Computed values

C4H12AuN in P4/nmm by HSE06 => calculated bandgap energy 3.8 eV
intermetallic Zr2Pt2AlBi in I-42d by r2SCAN shifted to the HSE06 gap => zero-frequency electronic refractive index 4.10, high-frequency dielectric constant 16.8, index of refraction n for 589 nm light 5.63, long-wavelength birefringence 0.017, optical anisotropy Δn (589 nm) 0.404, lowest photon energy with direct absorption coefficient α_dir ≥ 1 μm⁻¹ 1.55 eV
TiPt9Ga2 in P4/mmm by r2SCAN => ρλ along the worst axis 15.2 ×10⁻¹⁶ Ω m²
Na3Y2US6 (sodium yttrium uranium sulfide) in C2/m by r2SCAN => V/N 23 A^3/atom
intermetallic HfNb2Fe9 in R-3m by r2SCAN => ⟨q_Bader⟩(Hf) 1.62 e, ⟨q_Bader⟩(Nb) 0.91 e, ⟨q_Bader⟩(Fe) -0.38 e
Sr2Mg3F10 (strontium magnesium fluoride) in C2/m by r2SCAN => V/N 12 A^3/atom
Sc5IrPt2 in Pbam by r2SCAN => ratio of absorption cross-section to particle volume for a small sphere suspended in water at wavelengths of 400 to 700 nm 16 μm²/μm³, ratio of absorption cross-section to particle volume for a small sphere suspended in water at wavelengths of 700 to 1350 nm 5.3 μm²/μm³
Y3Ni7Ge4 in C2/m by r2SCAN => ε2 at 3 eV excluding the intraband (Drude) term 11, ε2 at 5 eV excluding the intraband (Drude) term 8.3
Ba2BiFeO6 (barium bismuth iron oxide) in Fm-3m by r2SCAN + spin-orbit coupling => magnetic anisotropy energy density -1.10 MJ/m³, magnetic anisotropy ΔE -0.97 meV per magnetic atom
Br5IRb6 in C2/m by r2SCAN+rVV10 => electron density-of-states effective mass 0.37 m₀, effective density of states in the conduction band at room temperature 5.7e+18 per cm³, energy offset of the second conduction band from the first 1.76 eV, mh* 9.6 m₀, valence band DOS mass 8.4 m₀, effective density of states for holes at room temperature 6.1e+20 per cm³
La3FeC4 (lanthanum iron carbide) in C2/m by r2SCAN => iron electric field gradient (Vzz) -14.3 ×10²¹ V/m², ηQ(Fe) 0.21
intermetallic CaFeAl3 in Pm-3m by r2SCAN => density of states at the Fermi level 0.22 per eV per atom